hexagonal LiBa2CuAs2 in P-6m2, hexagonal | r2SCAN | crystallographic density Dx: 5.27 g/cm³ | E_hull (compound itself excluded from the hull): 26 meV per atom | cohesive energy Ec: 3.57 eV per atom
monoclinic Zn2AlSbN4 in Pc, monoclinic | r2SCAN | crystallographic density Dx: 5.71 g/cm³ | E_hull (compound itself excluded from the hull): 23 meV per atom | cohesive energy Ec: 3.93 eV per atom
orthorhombic NaB2P2 in Pmm2, orthorhombic | r2SCAN | crystallographic density Dx: 2.08 g/cm³ | E_hull (compound itself excluded from the hull): 264 meV per atom | cohesive energy Ec: 4.25 eV per atom | density of states at the Fermi level: 0.24 per eV per atom
tetragonal SrMgBi2 in P4/nmm, tetragonal | r2SCAN | crystallographic density Dx: 6.82 g/cm³ | cohesive energy Ec: 2.74 eV per atom | density of states at the Fermi level: 0.236 per eV per atom
CaNiGa2 in Cmcm | r2SCAN | crystallographic density Dx: 5.51 g/cm³ | cohesive energy Ec: 3.63 eV per atom | density of states at the Fermi level: 0.446 per eV per atom
BeSnF4 in Pmn21 | PBEsol | crystallographic density Dx: 3.91 g/cm³
hexagonal NaSnSb in P63mc, hexagonal | r2SCAN+rVV10 | crystallographic density Dx: 4.67 g/cm³ | E_hull (compound itself excluded from the hull): -16 meV per atom | cohesive energy Ec: 2.77 eV per atom
orthorhombic Na2Pd3Ge5 in Ibam, orthorhombic | r2SCAN | crystallographic density Dx: 6.53 g/cm³ | E_hull (compound itself excluded from the hull): 49 meV per atom | cohesive energy Ec: 3.68 eV per atom | density of states at the Fermi level: 0.32 per eV per atom
orthorhombic LiCuZrS3 in Cmc21, orthorhombic | r2SCAN+rVV10 | crystallographic density Dx: 3.87 g/cm³ | cohesive energy Ec: 4.87 eV per atom
tetragonal Lu2ScIr3 in P4/mmm, tetragonal | r2SCAN | crystallographic density Dx: 15.04 g/cm³ | cohesive energy Ec: 6.72 eV per atom | density of states at the Fermi level: 0.293 per eV per atom
MgSnO3 in R3m | r2SCAN | crystallographic density Dx: 5.44 g/cm³ | E_hull (compound itself excluded from the hull): 219 meV per atom | cohesive energy Ec: 4.80 eV per atom
orthorhombic Th2ZnSi2 in Immm, orthorhombic | r2SCAN | crystallographic density Dx: 8.75 g/cm³ | cohesive energy Ec: 5.13 eV per atom | density of states at the Fermi level: 0.298 per eV per atom
tetragonal ZrTiAs in I4/mmm, tetragonal | r2SCAN+rVV10 | crystallographic density Dx: 6.75 g/cm³ | E_hull (compound itself excluded from the hull): -90 meV per atom | cohesive energy Ec: 5.78 eV per atom | density of states at the Fermi level: 0.46 per eV per atom
orthorhombic ZnBe(CN2)2 in C222, orthorhombic | rev-vdW-DF2 | crystallographic density Dx: 2.86 g/cm³
orthorhombic TlNbOF4 in Pmna, orthorhombic | r2SCAN+rVV10 | crystallographic density Dx: 5.90 g/cm³ | E_hull (compound itself excluded from the hull): -7 meV per atom | cohesive energy Ec: 5.19 eV per atom
hexagonal LiSrN in P-6m2, hexagonal | r2SCAN+rVV10 | crystallographic density Dx: 4.23 g/cm³ | cohesive energy Ec: 3.29 eV per atom